[DFT-PBEsol] Sc3GaO (space group Pm-3m): electronic DOS in a window of about ±0.2 eV centered on the Fermi energy = 0.579 states/eV per atom, G_VRH = 74.72 GPa, aggregate Young's modulus Y (VRH) = 184.1 GPa, elastic modulus C11 = 225.3 GPa, elastic modulus C12 = 59.14 GPa, elastic modulus C44 = 69.61 GPa